{"compound": "BaAlSiH", "space_group": "P3m1", "system": "(11-20) surface, 10.8 Å film", "method": "PBE", "remark": "doubtful: it includes the strain energy of another functional's geometry", "E_surf [J/m²]": 0.8}
{"compound": "Al2SiO5 (001)", "space_group": "#63", "system": "d_slab = 9.1 Å", "method": "MACE-MPA-0 (machine-learned potential)", "E_surf [J/m²]": 1.2}